Relaxed structures from a DFT study of these cases:
- O on N's site with added H near the interface of pseudomorphic Al0.25Ga0.75N on GaN(0001)
- O on N's site near the interface of pseudomorphic Al0.25Ga0.75N on GaN(0001)

They can include metastable forms and reference structures, such as a clean host or a free molecule. Learned potentials proposed many of the starting structures, and made any amorphous part.

A periodic cell (Al20Ga140HN159O), relaxed in HSE06:
321
Lattice="12.7344 0 0 0 11.0283 0 0 0 25.7721" pbc="T T T"
N 3.182 1.838 0.668
N 6.366 1.841 0.712
N 9.549 1.838 0.668
N 12.733 1.841 0.713
N 1.588 4.594 0.713
N 4.776 4.594 0.711
N 7.955 4.594 0.711
N 11.143 4.595 0.713
N 3.182 7.355 0.712
N 6.366 7.353 0.667
N 9.549 7.355 0.712
N 12.732 7.353 0.668
N 1.592 10.108 0.713
N 4.772 10.109 0.713
N 7.96 10.108 0.712
N 11.139 10.108 0.713
Ga 1.595 0.922 1.338
Ga 4.769 0.922 1.338
Ga 7.962 0.922 1.337
Ga 11.136 0.922 1.338
Ga 3.182 3.671 1.337
Ga 6.366 3.676 1.349
Ga 9.549 3.671 1.337
Ga 1.585 6.437 1.338
Ga 4.779 6.436 1.336
Ga 7.953 6.436 1.337
Ga 11.146 6.437 1.338
Ga 6.366 9.185 1.337
Ga 12.732 9.185 1.338
Ga 12.732 3.676 1.351
Ga 3.182 9.191 1.35
Ga 9.549 9.191 1.351
N 1.592 0.92 3.292
N 4.772 0.92 3.292
N 7.96 0.92 3.292
N 11.139 0.92 3.293
N 3.181 3.675 3.292
N 6.366 3.676 3.299
N 9.55 3.674 3.292
N 12.732 3.676 3.301
N 1.587 6.435 3.292
N 4.776 6.435 3.29
N 7.956 6.435 3.291
N 11.143 6.435 3.293
N 3.182 9.191 3.3
N 6.366 9.189 3.292
N 9.55 9.191 3.301
N 12.732 9.189 3.293
Ga 3.182 1.838 3.933
Ga 6.366 1.837 3.93
Ga 9.55 1.838 3.935
Ga 12.732 1.837 3.931
Ga 1.59 4.596 3.931
Ga 4.773 4.596 3.929
Ga 7.959 4.596 3.93
Ga 11.14 4.596 3.931
Ga 3.182 7.352 3.929
Ga 6.366 7.352 3.932
Ga 9.549 7.352 3.932
Ga 12.732 7.354 3.935
Ga 1.589 10.11 3.931
Ga 4.775 10.109 3.931
Ga 7.957 10.11 3.93
Ga 11.142 10.111 3.934
N 3.182 1.838 5.886
N 6.367 1.837 5.883
N 9.551 1.838 5.887
N 12.733 1.837 5.885
N 1.589 4.596 5.885
N 4.774 4.596 5.882
N 7.959 4.596 5.884
N 11.14 4.597 5.886
N 3.182 7.353 5.882
N 6.367 7.352 5.884
N 9.55 7.354 5.886
N 12.732 7.355 5.888
N 1.589 10.11 5.885
N 4.774 10.108 5.885
N 7.959 10.11 5.884
N 11.142 10.111 5.889
Ga 1.589 0.919 6.523
Ga 4.775 0.918 6.52
Ga 7.959 0.919 6.522
Ga 11.143 0.92 6.529
Ga 3.182 3.678 6.519
Ga 6.366 3.677 6.519
Ga 9.55 3.676 6.523
Ga 12.731 3.675 6.522
Ga 1.59 6.436 6.52
Ga 4.774 6.434 6.52
Ga 7.958 6.434 6.522
Ga 11.141 6.434 6.525
Ga -0.001 9.193 6.528
Ga 3.18 9.19 6.522
Ga 6.368 9.189 6.521
Ga 9.55 9.192 6.526
N 1.59 0.919 8.476
N 4.776 0.916 8.472
N 7.961 0.918 8.475
N 11.144 0.922 8.485
N 3.18 3.679 8.471
N 6.367 3.677 8.473
N 9.55 3.675 8.476
N 12.728 3.673 8.477
N 1.588 6.439 8.472
N 4.774 6.435 8.472
N 7.959 6.435 8.475
N 11.141 6.435 8.479
N 0.001 9.196 8.483
N 3.177 9.188 8.478
N 6.371 9.187 8.473
N 9.551 9.193 8.483
Ga 0.004 1.836 9.126
Ga 3.183 1.838 9.105
Ga 6.369 1.837 9.108
Ga 9.549 1.838 9.119
Ga 1.584 4.601 9.101
Ga 4.774 4.598 9.107
Ga 7.96 4.597 9.11
Ga 11.139 4.597 9.115
Ga 3.183 7.349 9.116
Ga 6.365 7.349 9.114
Ga 9.549 7.353 9.117
Ga 12.733 7.357 9.114
Ga 1.592 10.116 9.125
Ga 4.776 10.101 9.102
Ga 7.957 10.112 9.119
Ga 11.143 10.113 9.121
N 1.573 4.609 11.047
N 4.778 10.087 11.049
N 0.012 1.834 11.087
N 3.19 1.841 11.052
N 6.369 1.834 11.057
N 9.55 1.838 11.074
N 4.771 4.596 11.056
N 7.965 4.599 11.061
N 11.135 4.601 11.072
N 3.183 7.343 11.073
N 6.364 7.343 11.068
N 9.549 7.354 11.074
N 12.731 7.363 11.069
N 1.595 10.123 11.087
N 7.954 10.113 11.076
N 11.145 10.116 11.078
Ga 1.62 0.936 11.744
Ga 4.778 0.898 11.674
Ga 7.952 0.925 11.727
Ga 11.143 0.925 11.717
Ga 3.166 3.688 11.673
Ga 6.368 3.676 11.684
Ga 9.547 3.675 11.71
Ga 12.729 3.68 11.695
Ga 1.584 6.438 11.705
Ga 4.776 6.421 11.725
Ga 7.956 6.432 11.709
Ga 11.142 6.44 11.71
Ga 0.002 9.199 11.715
Ga 3.185 9.183 11.697
Ga 6.368 9.179 11.707
Ga 9.549 9.196 11.702
N 4.758 0.844 13.603
N 3.108 3.696 13.601
N 6.395 3.691 13.615
N 12.714 3.681 13.647
N 3.177 9.168 13.649
N 7.971 0.948 13.687
N 11.123 0.945 13.68
N 1.69 0.977 13.724
N 9.552 3.643 13.672
N 4.803 6.42 13.686
N 1.546 6.466 13.669
N 7.935 6.451 13.672
N 11.171 6.46 13.673
N 6.377 9.131 13.671
N 0.007 9.176 13.679
N 9.551 9.199 13.652
Ga 0.026 1.846 14.281
Al 9.542 1.84 14.271
Al 3.335 1.925 14.289
Ga 6.288 1.865 14.304
Ga 4.758 4.506 14.305
Ga 1.562 4.611 14.257
Ga 7.958 4.594 14.277
Ga 11.134 4.599 14.284
Ga 3.187 7.333 14.282
Al 6.362 7.331 14.271
Ga 9.547 7.362 14.285
Al 12.73 7.368 14.269
Ga 1.613 10.13 14.281
Ga 4.777 10.074 14.257
Ga 7.953 10.12 14.283
Ga 11.141 10.118 14.287
H 4.651 2.687 15.043
N 9.557 1.841 16.172
N 12.732 1.875 16.25
N 1.566 4.563 16.235
N 7.923 4.577 16.244
N 11.173 4.577 16.247
N 12.733 7.346 16.169
N 3.178 7.395 16.248
N 6.368 7.363 16.173
N 9.55 7.385 16.247
N 1.617 10.09 16.25
N 4.734 10.106 16.235
N 7.993 10.089 16.247
N 11.112 10.092 16.25
O 3.093 1.786 16.262
N 6.404 1.854 16.288
N 4.806 4.622 16.29
Ga 11.125 0.923 16.848
Al 6.365 3.677 16.849
Ga 9.546 3.67 16.847
Al 12.729 3.677 16.845
Ga 1.584 6.44 16.844
Ga 7.949 6.437 16.846
Ga 11.145 6.435 16.846
Al 3.179 9.192 16.845
Ga 6.373 9.186 16.843
Al 9.55 9.185 16.843
Ga 12.725 9.169 16.847
Ga 1.501 0.868 16.895
Ga 4.836 0.898 16.868
Ga 7.992 0.913 16.86
Ga 3.194 3.741 16.869
Ga 4.784 6.468 16.861
N 6.366 3.677 18.745
N 12.732 3.675 18.739
N 3.179 9.193 18.739
N 9.55 9.189 18.739
N 1.614 0.933 18.821
N 4.733 0.942 18.8
N 7.997 0.933 18.821
N 11.109 0.937 18.808
N 3.18 3.63 18.8
N 9.548 3.638 18.808
N 1.558 6.448 18.804
N 4.804 6.462 18.822
N 7.923 6.454 18.807
N 11.173 6.451 18.806
N 6.363 9.158 18.805
N 12.732 9.15 18.807
Al 3.176 1.835 19.416
Ga 6.374 1.849 19.412
Al 9.551 1.839 19.416
Ga 12.722 1.851 19.424
Ga 1.577 4.592 19.415
Ga 4.787 4.597 19.412
Ga 7.952 4.594 19.412
Ga 11.144 4.593 19.411
Al 12.731 7.349 19.41
Ga 3.179 7.361 19.416
Al 6.367 7.357 19.414
Ga 9.549 7.359 19.41
Ga 1.594 10.094 19.424
Ga 4.765 10.1 19.415
Ga 7.966 10.103 19.416
Ga 11.133 10.104 19.412
N 3.181 1.838 21.299
N 9.551 1.839 21.304
N -0.001 7.351 21.299
N 6.367 7.354 21.303
N 6.364 1.874 21.368
N 12.732 1.876 21.375
N 1.558 4.575 21.369
N 4.804 4.577 21.368
N 7.925 4.577 21.37
N 11.174 4.577 21.369
N 3.179 7.391 21.372
N 9.55 7.389 21.369
N 1.621 10.09 21.375
N 4.74 10.092 21.369
N 7.99 10.089 21.372
N 11.109 10.09 21.37
Ga 1.596 0.923 21.978
Ga 4.766 0.924 21.976
Ga 7.965 0.923 21.974
Ga 11.132 0.922 21.978
Ga 3.182 3.668 21.976
Al 6.365 3.676 21.974
Ga 9.549 3.669 21.975
Al 12.731 3.678 21.978
Ga 1.582 6.438 21.976
Ga 4.781 6.439 21.973
Ga 7.95 6.438 21.974
Ga 11.148 6.437 21.974
Al 3.182 9.19 21.979
Ga 6.366 9.182 21.977
Al 9.549 9.189 21.976
Ga 12.73 9.179 21.977
N 1.624 0.939 23.931
N 4.739 0.939 23.93
N 7.991 0.939 23.929
N 11.107 0.938 23.932
N 3.181 3.636 23.929
N 9.549 3.637 23.93
N 6.365 3.676 23.866
N 12.732 3.677 23.869
N 1.555 6.453 23.93
N 4.808 6.453 23.928
N 7.923 6.453 23.93
N 11.175 6.453 23.929
N 3.182 9.191 23.869
N 6.365 9.152 23.93
N 9.549 9.19 23.868
N 12.732 9.15 23.93
Al 3.182 1.838 24.544
Ga 6.366 1.844 24.533
Al 9.549 1.839 24.542
Ga 12.732 1.844 24.535
Ga 1.585 4.593 24.535
Ga 4.778 4.593 24.532
Ga 7.953 4.593 24.532
Ga 11.145 4.594 24.534
Ga 3.182 7.357 24.533
Al 6.365 7.353 24.542
Ga 9.549 7.357 24.533
Al 12.732 7.352 24.543
Ga 1.594 10.107 24.534
Ga 4.769 10.107 24.535
Ga 7.962 10.107 24.533
Ga 11.136 10.106 24.535
